Computed values

crystal, symmetry, system, functional, remark, result
hydroxyl-covered (0001) face of alpha-Al2O3 bearing 15.3 bridged OH groups per square nanometre, -, "surface O atom (bonded to H and Al, and to Nb of the adsorbate; donating an H bond to O; 0.8 Å above the adsorbate-free surface's top heavy atom) beside intact adsorbed NbCl5, at a coverage of 0.73/nm²", r2SCAN on r2SCAN+rVV10 geometries, a bond of the surface opens, "Bader atomic charge q(O) in the electronic ground state -1.33 e; final-state Bader charge of O, including the core-hole charge -0.87 e"
NiCl2* → NiCl* + Cl* on the Ni-terminated (100) surface of δ-Ni2Si (b < a < c setting) with 7.6 CH3/nm² preadsorbed, -, slab area 1.05 × 10⁻¹⁴ cm² per cell, optB88-vdW//rev-vdW-DF2, "the same calculation in rev-vdW-DF2 missed its lab check on clean surfaces' barriers; the saddle has no imaginary mode on a rigid slab; the layer rearranges into a higher form than its reference, and a lower one may exist; the search may have missed a lower arrangement of the layer", "energy barrier for the surface reaction from the adsorbed initial state 0.35 eV; transition-state energy relative to the gas-phase reactant -1.14 eV; change in apparent activation energy relative to the clean surface, both measured from the gas phase 2.40 eV"
amorphous SiO2 surface with an OH density of 4.1 nm⁻², -, "reaction O-H* + O-POCl2* → (O)2POCl* + HCl (later ligand exchange; following O-H* + POCl3 → O-POCl2* + HCl; the grafted P is bonded to one O of the surface), slab model with a 1.45 nm² lateral cell", transition-state theory on r2SCAN+rVV10, this method missed its lab check on barriers; one patch of a glass that a learned potential made, log10 of k in 1/s for the activated step at a temperature of 100 °C -13.2; log10 of k in 1/s for the activated step at a temperature of 200 °C -8.0; log10 of k in 1/s for the activated step at a temperature of 300 °C -4.6; log10 of k in 1/s for the activated step at a temperature of 400 °C -2.2
Si(110) with one H on every top Si atom and 6.4 per nm² of further H added, -, "recoil ejection of SiH3 from the surface, recoil: 5.11 eV to whole SiH3, direction: outward normal, surface attachment: 1 Si-Si bond, depth of group's Si below highest atom: 1.36 Å, cell: 1.25 nm², temperature: 0 K, one trajectory", r2SCAN molecular dynamics, -, SiH3 displacement along the outward normal at t = 9.19 fs 0.51 Å; SiH3 displacement along the outward normal at t = 19.71 fs 1.04 Å; SiH3 displacement along the outward normal at t = 31.65 fs 1.56 Å; SiH3 displacement along the outward normal at t = 44.49 fs 2.02 Å; SiH3 displacement along the outward normal at t = 62.03 fs 2.53 Å; SiH3 displacement along the outward normal at t = 84.03 fs 3.04 Å
"surface reaction Al(CH2CHCH2)Cl_ads → AlCl_ads + CH2CHCH2_ads on Ni2Al3(10-11), Al termination", -, -, harmonic transition-state theory on r2SCAN+rVV10//rev-vdW-DF2, the same calculation in rev-vdW-DF2 missed its lab check on barriers, log10 k_fwd (s⁻¹) at 200 °C 4.7; log10 k_fwd (s⁻¹) at 300 °C 6.4; log10 k_fwd (s⁻¹) at 400 °C 7.5; log10 of the backward rate constant in site⁻¹ s⁻¹ at 300 °C and unit coverages 3.7
a Si vacancy near the interface of SiO2 on relaxed Si0.5Ge0.5(001), -, "4.9 Å into the Si0.5Ge0.5 from interface 2, at a site bonded to 2 Ge + 2 Si", TASK, one site in one model; one charge is only metastable; the defect moves or rebonds away from this site; a nearby site is lower; a lower state of another sort isn't counted; its rebonding leaves an atom further out short of a bond; the same calculation in HSE06 missed its lab check, "ε(-1/-2) − E_VBM, Si0.5Ge0.5 -0.31 eV"
pristine (-111) facet of m-ZrO2, -, "Zn atom (bonded to 2 C, and to 2 O of the surface) of intact adsorbed ZnEt2, at a coverage of 0.75/nm²", r2SCAN+rVV10, -, minimum Zn–C bond length 1.99 Å; distance from Zn to its farthest bonded C neighbor 2.03 Å; closest Zn–O contact distance to the surface 2.09 Å; max. Zn-O bond length (adsorbate-substrate) 2.24 Å; height above the topmost non-hydrogen atom of the adsorbate-free surface 1.2 Å
substitutional fluorine impurity (F_O) in amorphous InGaZnO4, -, "on the O site with neighbors In (2.06 Å), Zn (2.16 Å), In (2.21 Å) and In (2.24 Å) in the pristine host", HSE06 (relaxed in HSE06), a learned potential made the glass; not checked against measurements; one site in one model, "Fermi level, counted upwards from the conduction band minimum, at which the ion takes two electrons and parts into a neutral O vacancy and a distant ion (charge +1) 0.23 eV"
protolytic cleavage of a ligand from Co(CH2CHCH2)(CO)3 by HN(CH3)2 yielding Co(N(CH3)2)(CO)3 and CH3CHCH2 in the gas phase, -, -, PBE0-D3(BJ)//ωB97X-D3(BJ), the same calculation in ωB97M-V missed its lab check on transition metals' reaction enthalpies; a ground state's spin is unsure, heat of reaction ΔH at 298 K 55.4 kJ mol⁻¹
bare Ti(0001), -, "ordered monolayer of the thiol C18H38S (R-SH → RS* + ½ H2, R = octadecyl), 5.39 molecules per nm², 2 per cell", BEEF-vdW on rev-vdW-DF2 geometries, not checked against measurements; r2SCAN+rVV10's magnetism here may be an artefact, substrate work function before coating 4.53 eV
Rh in place of one Si atom in the top plane of the Si/Ti-terminated Ti5Si3(0001) surface, -, -, BEEF-vdW on rescaled rev-vdW-DF2 geometries, the same calculation in rev-vdW-DF2 missed its lab check on pure metals, substitution energy of Rh for Si relative to bulk Rh and bulk Si 0.57 eV; segregation energy E_seg with respect to the same type of site at a depth of 5.1 Å (negative if this site is favoured) -0.62 eV
single Si vacancy in the near-interface region of Al2O3 on (001)-oriented Si, -, "0.4 Å into the Si from interface 2, the lower (001) face of Si against Al2O3, at a site bonded to 2 O + 2 Si", TASK, one site in one model; includes a wider rearrangement of the stack; not converged with the cell's size; the same calculation in HSE06 missed its lab check, effective correlation energy U_eff at charge state -1 0.43 eV
β-Ga2O3, -, "S replacing O neighboring an O vacancy defect (SO–VO), charge +1, spin 1/2, on the O site with 3 Ga at a mean 1.91 Å and the O site with 3 Ga at a mean 1.91 Å, about C1 symmetry, nucleus: O with 4 Ga at 1.92 to 2.08 Å, 4.23 Å from the atom with the most spin", PBEsol on HSE06 geometries, this charge is never the stable one, ¹⁷O Fermi contact term -34.0 MHz; electron–nuclear dipolar coupling constant T for ¹⁷O (A∥ = A_iso + 2T) -3.07 MHz; eQV_zz/h at the ¹⁷O nucleus -2.57 MHz; site spin magnetisation (Voronoi-cell integration) 0.025 electrons
(100) HfF4, -, "ligand transfer F* + Al(CH3)3 → CH3* + AlF(CH3)2, which hands CH3 to a top Hf atom (originally bonded to 6 F; already with 1 CH3 in place of as many F), periodic surface cell, 1.52 nm² in area", ωB97M-V//r2SCAN+rVV10, not checked against measurements; the product has a lower form, reaction energy at infinite separation of both reactants and products 0.75 eV; E_des of the gaseous product 2.23 eV
reaction Ni(acac)2* → Ni(CH3C(O)CHC(CH2)O)(acac)* + H* on Ni/Si-terminated NiSi(111) precovered with 2.6 H per nm², -, "1.54 nm² cell, acac: acetylacetonate", harmonic transition-state theory on RPBE//rev-vdW-DF2, "may be too fast, as any rise to the separated fragments isn't counted", "log10(s_r) at 300 °C, with s_r the reactive sticking coefficient without blocking by the layer -21.4"
gaseous SiCpH2, -, name: (cyclopentadienyl)dihydridosilicon, G0W0@ωB97X-D3(BJ)//ωB97X-D3(BJ), not checked against measurements, "ionisation energy of occupied level 13, counted from the highest, degenerate levels grouped 17.1 eV; ionisation energy of occupied level 14, counted from the highest, degenerate levels grouped 17.4 eV; ionisation energy of occupied level 15, counted from the highest, degenerate levels grouped 17.9 eV; ionisation energy of occupied level 16, counted from the highest, degenerate levels grouped 18.3 eV; ionisation energy of occupied level 17, counted from the highest, degenerate levels grouped 22.6 eV; ionisation energy of occupied level 18, counted from the highest, degenerate levels grouped 26.7 eV"
a-GaZnO (Ga:Zn = 5:1), -, "Ga atom (with a share of the trapped electrons; neighbours O at 1.84, 1.89 and 2.04 Å; H at 2.20 Å; nearest metal Ga at 2.39 Å; 1.92 Å from the defect) at an O vacancy holding one H (charge -1; as H on metal; the missing O was bonded to 3 Ga; nearest metals Ga at 1.9 Å, Ga at 2.0 Å, Ga at 2.5 Å, Ga at 2.9 Å and Zn at 3.0 Å)", r2SCAN ΔSCF, "not checked against measurements; a learned potential made the glass; metals trap two of the electrons; includes a lasting rearrangement of the glass; without the cell's charged background, about 0.2 eV higher per unit of positive charge", Ga 2p core-level binding energy shift relative to the Ga average in the defect-free film -0.88 eV
amorphous In-Ga-Zn oxide (In:Ga:Zn = 1:1:4), -, "O atom (bonded to 3 In and 2 Zn; to 2 In and 2 Zn without the defect; 2.57 Å from the defect) at an O vacancy holding one H (charge -1; as H on metal; the missing O was bonded to 1 In and 2 Zn; nearest metals Zn at 1.6 Å, Zn at 1.8 Å, In at 1.8 Å, Zn at 2.8 Å and In at 2.9 Å)", HSE06 on r2SCAN geometries, "such values missed their lab check; a learned potential made the glass; metals trap two of the electrons, and in HSE06 such forms are almost never as stable as charge +1", electric quadrupole coupling constant C_Q of the O-17 nucleus 1.68 MHz
Ga-vacancy defect near the interface of a pseudomorphically strained Al0.5Ga0.5N epilayer on GaN(0001), -, "3.5 Å into Al0.5Ga0.5N from interface 2, N-face GaN (000-1) / Al0.5Ga0.5N, 4-fold N coordination", hybrid DFT (HSE06), one site in one model; the defect moves or rebonds away from this site; this method missed its lab check, "Fermi contact coupling of 14N at the atom carrying the most spin, charge state +4 28.2 MHz"
bare Al(111), -, "reaction F* + SiF3* → SiF4 (ligand's removal by a reducing agent's fragment; following SiF4 → SiF3* + F*; the grafted Si is bonded to one Al of the surface), 1.10 nm² cell", r2SCAN+rVV10, not checked against measurements; other bonds change too; the reference surface isn't in its lowest form, activation energy of the reverse reaction starting from the adsorbed products 0.37 eV
"In-Ga-Zn oxide (amorphous, 2:1:1 metal atomic ratio)", -, "O atom (bonded to 1 In, 1 Ga and 1 Zn; 2.73 Å from the defect) at an O vacancy with one H 2.9 Å away (charge -1; as H on metal; the missing O was bonded to 2 In, 1 Ga and 1 Zn; the metals nearest to the vacant site are Ga at 1.6 Å, In at 1.9 Å, Zn at 2.3 Å, In at 2.3 Å and Zn at 3.0 Å)", LAK on r2SCAN geometries, "such values missed their lab check; a learned potential made the glass; it may ionize in a larger cell; metals trap two of the electrons, and in HSE06 such forms are almost never as stable as charge +1", electric quadrupole coupling constant C_Q of the O-17 nucleus 4.81 MHz
rutile TiO2, P42/mnm, "Tc replacing Ti (TcTi), +1 charge state, S = 1, near-C2 symmetry", PBEsol on HSE06 geometries, -, sum of O atomic spin populations 0.44 electrons; sum of Tc atomic spin populations 1.34 electrons; sum of Ti atomic spin populations 0.22 electrons
product complex of the gas-phase ligand exchange Ru(acac)2(CO)2 + SiH2I2 → Ru(acac)I(CO)2 + SiH2IOC(CH3)(CHC(CH3)(O)), -, singlet; acac: acetylacetonate, PBE0-D3(BJ)//ωB97X-D3(BJ), not checked against measurements, "enthalpy minus the summed enthalpies of the isolated reactants, all at 298 K -93.6 kJ mol⁻¹"
amorphous In-Ga-Zn oxide (In:Ga:Zn = 5:1:3), -, "O atom (bonded to 2 In and 2 Zn; 2.90 Å from the defect) at an O vacancy with one H 2.5 Å away (charge -1; as H on metal; the missing O was bonded to 2 In, 1 Ga and 1 Zn; the metals nearest to the vacant site are In at 1.8 Å, In at 1.9 Å, In at 2.7 Å, In at 3.3 Å and Ga at 3.6 Å)", LAK on r2SCAN geometries, "such values missed their lab check; a learned potential made the glass; it may ionize in a larger cell; metals trap two of the electrons, and in HSE06 such forms are almost never as stable as charge +1", electric quadrupole coupling constant C_Q of the O-17 nucleus -1.70 MHz
"thermal (non-plasma) ALD of MoSi2 on the Mo/Si-terminated tetragonal MoSi2(110) surface, Mo(C6H6)2 first, then Si2H6", -, "doses: 10 Pa for 2 s then 100 Pa for 10 s, with 5 s purges", a mean-field microkinetic model on rev-vdW-DF2 (worse than guessing on published processes), "this model missed its lab check; the model has no sink for the precursor's carbon, so any that stays limits growth; no growth of MoSi2, with solid SiC favoured; that may be false, as this functional puts deposition too far uphill", net growth per cycle (GPC) of Mo at 200 °C 0.00 atoms/nm²; net growth per cycle (GPC) of Si at 200 °C 0.00 atoms/nm²; net growth per cycle (GPC) of Mo at 300 °C 0.00 atoms/nm²; net growth per cycle (GPC) of Si at 300 °C 0.00 atoms/nm²
4H-SiC, -, "B replacing C neighboring Mg replacing Si (BC–MgSi), on the quasi-cubic site of C and the quasi-cubic site of Si, net spin 1 μB at charge -2 and 0 μB at charge -3", HISS, the pair isn't bound at some charges; this method missed its lab check, (-2/-3) triple acceptor level above the valence band 3.49 eV; (-2/-3) triple acceptor level below the conduction band 0.19 eV
the aqueous cleavage of the Si-O bond of Si(OH)F2-OSiH3 (a cluster model of SiO2) by acid hydrolysis with H3O⁺, -, "2 further explicit waters, etchant at 1 mol/L, associative path", B3LYP-D4/C-PCM, "this method missed its lab check; probably too high, as the hydronium must stay beside the bond", increase in Gibbs energy at 25 °C across the pair of points setting the barrier in ωB97M-V 82.4 kJ mol⁻¹
cubic AlAs, -, "Al vacancy defect neighboring a H interstitial (Vac_{Al}–H_{i}), lowest-energy structure taken separately for each charge", DD-r2SCAN, not checked against measurements, "lowest principal value of the defect elastic dipole, q = -1, Fermi energy at the valence-band maximum (expansion positive) -4.1 eV; middle principal elastic dipole moment at charge -1, Fermi level at VBM (sign convention: positive expands the crystal) -0.7 eV; maximum principal elastic dipole, charge -1, E_F − E_VBM = 0 (positive for expansion) 1.0 eV"
amorphous In-Ga-Zn oxide (In:Ga:Zn = 3:2:1), -, "O atom (neighbours Ga at 1.83 Å (which has 4 O), Zn at 2.00 Å (5 O), In at 2.38 Å (6 O), In at 2.38 Å (5 O); 2.33 Å from the defect) at an O vacancy (charge +2; the missing O was bonded to 1 In, 1 Ga and 2 Zn; nearest metals Ga at 2.3 Å, Zn at 2.3 Å, Zn at 2.5 Å, In at 2.6 Å and Zn at 3.1 Å), 1 eV broadening, energy scale calibrated to ZnO's measured peak", LAK with a full core hole on r2SCAN geometries, such values missed their lab check; a learned potential made the glass, "oxygen K-edge XAS onset (0.25 Mb cross-section threshold) 532.01 eV; spectral centroid E_c of the oxygen K-edge absorption in the range 528 to 548 eV 538.15 eV; E_peak (O K-edge XAS, peak 1 of 3) 533.9 eV; O K-edge XAS peak position (peak 2 of 3) 539.3 eV; hν at O K-edge XAS peak 3 of 3 543.0 eV"
gaseous TaH, -, name: tantalum monohydride, binary-encounter-Bethe (BEB) theory on G0W0 levels//ωB97X-D3(BJ), not checked against measurements; a ground state's spin is unsure, total electron impact ionisation cross-section at 8 eV 0.379 Å²; total electron impact ionisation cross-section at 10 eV 1.62 Å²; total electron impact ionisation cross-section at 12 eV 2.75 Å²; total electron impact ionisation cross-section at 15 eV 4.34 Å²; total electron impact ionisation cross-section at 20 eV 6.07 Å²; total electron impact ionisation cross-section at 30 eV 7.62 Å²
"Ge(100)-(2×1), with one OH and one H on each dimer, and every OH on the same side of the row", -, "C atom (in C5H2F6O2; bonded to 2 C and O) of reacted hexafluoroacetylacetone (enol) (turned into C5H3F6O3 (with OH from the slab, on Ge)), coverage 0.78 per nm²", r2SCAN ΔSCF on r2SCAN+rVV10 geometries, not checked against measurements; other products may be lower, "initial-state part of the C 1s shift (relative to C bonded to O and 2 C in gaseous Hhfac, 1.31, 1.36 and 1.52 Å from its heavy neighbours) -1.30 eV"
Cu, Fm-3m, "atomic Si_ads on the (111) face, unreconstructed vicinal (557), A steps (close-packed, square microfacet), 12.4 Å terraces, Si at the step, one per 7.6 Å of step, bonded to 1 step-foot, 1 step-edge and 2 terrace Cu", DFT (PBEsol), -, height h above the ideal (unrelaxed) step edge -0.29 Å; in-plane offset Δx from the unrelaxed step edge in the step-down direction 2.45 Å; shortest silicon-copper distance 2.24 Å